Simulation summary

r2SCAN predicts that In2AgLa3 (P-3m1, #164) has a La 5d orbital occupancy per atom of 2.1, a La 5d-band center vs. E_F (occupied states) of -1.67 eV, a La 4f orbital occupancy per atom of 0.1, a La 4f-band center vs. E_F (occupied states) of -1.05 eV, an Ag 4d orbital occupancy per atom of 9.8 and an Ag 4d-band center vs. E_F (occupied states) of -4.74 eV.
r2SCAN gives Na3PaO4 (Fmmm) an elastic modulus c44 of 49.7 GPa, an elastic modulus c55 of 50.4 GPa and an elastic modulus c66 of 48.7 GPa.